Simulation summary

According to PBEsol, the Mg-La-Ni compound Mg₂LaNi₉ (space group R3̄m) has an atomic volume of 13 Å^3/atom.

According to GFN1-xTB (tight binding), Ga₃AlIn₂N₆ (gallium aluminum indium nitride) (space group P31m) (+3% strain applied along the [11̄00] axis) has an atomic volume of 14 Å^3/atom.

At the HSE06 level, ordered Ge₀.₅Si₀.₅O₂ (space group Cm) (Cm ordering, 25% unlike pairs) shows a theoretical energy band gap of 5.7 eV.

At the PBEsol level, La₂S₂Te (space group I4/mmm) (external pressure of 4 GPa) shows an atomic volume of 27 Å^3/atom.